At the r2SCAN on r2SCAN+rVV10 geometries level, an F atom (bonded to Hf of the surface) of reacted ClF3 (split into ClF2 (on Hf) and F (on Hf)) on amorphous HfO2 bearing 6.7 fluorine atoms per square nanometer (adsorbate coverage of 0.84 per nm²) (remark: one small patch, and a learned potential made the glass; the surface is metastable, as it has a lower form; other products may be lower) shows an initial-state Bader charge of F (no core hole) of -0.66 e, a Bader charge on core-ionised F, counting the hole's positive charge of 0.02 e and an adsorbate's uptake of Bader electrons in response to core ionisation (overstates the charge transfer) of 0.22.